HSE06 on r2SCAN geometries gives a recoil event initiated on the silicon sublattice of SiO₂ (α-quartz type, PKA coordinated by 4 O, 180-atom supercell, 0 K, recoil direction [-0.41 0.18 0.24 -1], 51° from the direction to a bonded neighbor, impact parameter 1.2 Å with the O atom 1.1 Å ahead, PKA energy 32.6 eV, single trajectory) (remark: not checked against measurements) a stored energy of the relaxed damage of 9.93 eV. optB88-vdW on rev-vdW-DF2 geometries predicts that an ordered monolayer of the phosphonic acid C7H9O3P (R-PO(OH)2 → RPO3H* + ½ H2, R = benzyl) on bare Co(0001) (3.81 molecules per nm², 2 per cell) (remark: this kind of calculation missed its lab check; such changes were mostly too negative; noisy by about 0.05 eV) has a work function shift ΔΦ on coating of -1.78 eV. binary-encounter-Bethe (BEB) theory on Hartree-Fock orbitals with an ωB97M-V threshold predicts that gaseous BiI3 (name: bismuth triiodide) (remark: this method missed its lab check) has a total electron-impact ionization cross section at the peak of 20.3 Å². HSE06 (partly with r2SCAN force constants) + T-matrix predicts that Al on B's site in zinc-blende BP [F-43m] (neutral) (remark: not checked against measurements) has a frequency of the lowest phonon-scattering resonance, sharp or broad, determined from scattering phase shifts of 6.1 THz.